DFT results

r²SCAN with HSE06 band edges predicts that a Mg vacancy (VMg) in MgBeSi2P4 [I-4] (in the growth that favours it most) (remark: further charges may be stable) has an E_f(q = +3, E_F = E_VBM) of 0.74 eV, an E_f(q = +2, E_F = E_VBM) of 1.10 eV, an E_f(q = +1, E_F = E_VBM) of 2.01 eV, an E_f(q = 0, E_F = E_VBM) of 2.55 eV, an E_f(q = -1, E_F = E_VBM) of 3.25 eV and an E_f(q = -2, E_F = E_VBM) of 4.53 eV.